- Al$_{2}$V$_{5}$W [P$\bar{4}$m2]: r2SCAN vanadium 3d density of states at the Fermi energy per eV per vanadium atom 1.39, tungsten 5d density of states at the Fermi energy per eV per tungsten atom 0.65, aluminum 3p density of states at the Fermi energy per eV per aluminum atom 0.27
- CaLa3Rh8 [R3m]: r2SCAN calcium 3d density of states at the Fermi energy per eV per calcium atom 0.17, lanthanum 5d density of states at the Fermi energy per eV per lanthanum atom 0.36, lanthanum 4f density of states at the Fermi energy per eV per lanthanum atom 0.040, rhodium 4d density of states at the Fermi energy per eV per rhodium atom 0.67
- Sc4AsSe4 [I4/m]: r2SCAN scandium 3d density of states at the Fermi energy per eV per scandium atom 0.59, arsenic 4s density of states at the Fermi energy per eV per arsenic atom 0.001, arsenic 4p density of states at the Fermi energy per eV per arsenic atom 0.064, selenium 4p density of states at the Fermi energy per eV per selenium atom 0.046
- Cu$_{2}$Ge [P$\bar{6}$2m]: r2SCAN copper 3d density of states at the Fermi energy per eV per copper atom 0.11, germanium 4s density of states at the Fermi energy per eV per germanium atom 0.075, germanium 4p density of states at the Fermi energy per eV per germanium atom 0.38
- SrCaRu [C2/m]: r²SCAN+rVV10 strontium 4d density of states at the Fermi energy per eV per strontium atom 0.55, calcium 3d density of states at the Fermi energy per eV per calcium atom 0.39, ruthenium 4d density of states at the Fermi energy per eV per ruthenium atom 0.82
- NVZnZr$_{2}$ [P4/mmm]: r2SCAN zirconium 4d density of states at the Fermi energy per eV per zirconium atom 0.24, vanadium 3d density of states at the Fermi energy per eV per vanadium atom 0.19, zinc 3d density of states at the Fermi energy per eV per zinc atom 0.007, nitrogen 2p density of states at the Fermi energy per eV per nitrogen atom 0.010
- Au$_{2}$CuSr$_{8}$ [C2/m]: r2SCAN strontium 4d density of states at the Fermi energy per eV per strontium atom 0.80, copper 3d density of states at the Fermi energy per eV per copper atom 0.029, gold 5d density of states at the Fermi energy per eV per gold atom 0.035
- BiPd$_{6}$Zn [P4/mmm]: r2SCAN palladium 4d density of states at the Fermi energy per eV per palladium atom 0.79, zinc 3d density of states at the Fermi energy per eV per zinc atom 0.009, bismuth 6s density of states at the Fermi energy per eV per bismuth atom 0.028, bismuth 6p density of states at the Fermi energy per eV per bismuth atom 0.26
- NbNi$_{2}$Sb [P6$_{3}$/mmc]: r2SCAN nickel 3d density of states at the Fermi energy per eV per nickel atom 0.15, niobium 4d density of states at the Fermi energy per eV per niobium atom 0.52, antimony 5s density of states at the Fermi energy per eV per antimony atom 0.020, antimony 5p density of states at the Fermi energy per eV per antimony atom 0.063
- CoMn$_{3}$Sc$_{2}$ [Cmcm]: r2SCAN scandium 3d density of states at the Fermi energy per eV per scandium atom 0.66, manganese 3d density of states at the Fermi energy per eV per manganese atom 0.49, cobalt 3d density of states at the Fermi energy per eV per cobalt atom 0.44
- MoPRh [P$\bar{6}$2m]: r2SCAN molybdenum 4d density of states at the Fermi energy per eV per molybdenum atom 0.64, rhodium 4d density of states at the Fermi energy per eV per rhodium atom 0.40, phosphorus 3p density of states at the Fermi energy per eV per phosphorus atom 0.040
- GaRh$_{5}$Sn$_{2}$ [Pbam]: r2SCAN rhodium 4d density of states at the Fermi energy per eV per rhodium atom 0.98, gallium 4s density of states at the Fermi energy per eV per gallium atom 0.017, gallium 4p density of states at the Fermi energy per eV per gallium atom 0.17, tin 5s density of states at the Fermi energy per eV per tin atom 0.035, tin 5p density of states at the Fermi energy per eV per tin atom 0.084
- CuTaZn [I4mm]: r2SCAN tantalum 5d density of states at the Fermi energy per eV per tantalum atom 0.93, copper 3d density of states at the Fermi energy per eV per copper atom 0.14, zinc 3d density of states at the Fermi energy per eV per zinc atom 0.019
- In$_{3}$Mg$_{3}$Zn [Cmmm]: r2SCAN zinc 3d density of states at the Fermi energy per eV per zinc atom 0.007, indium 5s density of states at the Fermi energy per eV per indium atom 0.11, indium 5p density of states at the Fermi energy per eV per indium atom 0.47
- As$_{2}$MnTi [P$\bar{3}$m1]: r2SCAN titanium 3d density of states at the Fermi energy per eV per titanium atom 0.89, manganese 3d density of states at the Fermi energy per eV per manganese atom 0.35, arsenic 4s density of states at the Fermi energy per eV per arsenic atom 0.012, arsenic 4p density of states at the Fermi energy per eV per arsenic atom 0.19
- Al$_{3}$Ga$_{2}$IrSc$_{3}$ [P$\bar{6}$2m]: r2SCAN scandium 3d density of states at the Fermi energy per eV per scandium atom 0.43, iridium 5d density of states at the Fermi energy per eV per iridium atom 0.23, gallium 4s density of states at the Fermi energy per eV per gallium atom 0.007, gallium 4p density of states at the Fermi energy per eV per gallium atom 0.24, aluminum 3p density of states at the Fermi energy per eV per aluminum atom 0.22